Calculated properties

Compound  Symmetry  Case  Functional  Remark  Result
tetragonal RbNaCdSe2  I-4m2  -  DFT (PBEsol)  doubtful  orientationally averaged electronic relative permittivity εr,∞ 5.492; directionally averaged long-wavelength refractive index 2.344
monoclinic MgY4Se7  Cm  uniaxial [010] strain of +2%  DFT (PBEsol)  doubtful  orientationally averaged electronic relative permittivity εr,∞ 8.576; directionally averaged long-wavelength refractive index 2.928
hexagonal K2SeS  P6_3mc  -  r2SCAN+D3(BJ)  -  orientationally averaged electronic relative permittivity εr,∞ 3.462; directionally averaged long-wavelength refractive index 1.861
cubic BaPo  Fm-3m  -  DFT (PBEsol)  doubtful  orientationally averaged electronic relative permittivity εr,∞ 7.149; directionally averaged long-wavelength refractive index 2.674
orthorhombic ZnAlPO  Pca2_1  -  DFT (PBEsol)  -  orientationally averaged electronic relative permittivity εr,∞ 7.547; directionally averaged long-wavelength refractive index 2.747
Cs2AuAs  Cmcm  -  DFT (PBEsol)  doubtful  orientationally averaged electronic relative permittivity εr,∞ 7.591; directionally averaged long-wavelength refractive index 2.755
monoclinic Al3P2As  C2/m  -  DFT (PBEsol)  doubtful  orientationally averaged electronic relative permittivity εr,∞ 13.08; average κL at 300 K 25.13 W m⁻¹ K⁻¹; κl,avg (300 K, no isotope scattering) 25.13 W m⁻¹ K⁻¹; directionally averaged long-wavelength refractive index 3.617
tetragonal In2Al3PAs4  I-4m2  at p = 6 GPa  DFT (PBEsol)  doubtful  orientationally averaged electronic relative permittivity εr,∞ 10.29; directionally averaged long-wavelength refractive index 3.209